Calculated properties

methylated amorphous SiO₂ with 2.8 Si-CH₃/nm² and 1.4 OH/nm² (model of SiOCH), reaction O-H* + CoCp(CO)2 → O-Co(CO)2* + CpH (CoCp(CO)2 = dicarbonyl(cyclopentadienyl)cobalt), in-plane cell area 1.45 nm², pressure of the gas 10 Pa; transition-state theory on ωB97M-V//r2SCAN+rVV10 (remark: not checked against measurements; a structure isn't fully relaxed; one patch of a glass that a learned potential made; the slab may have a lower form); Arrhenius-form activation energy for release of the gaseous product from the surface at 250 °C: 0.70 eV; log10 k_des (k_des in s⁻¹) for the gaseous product at 250 °C: 10.5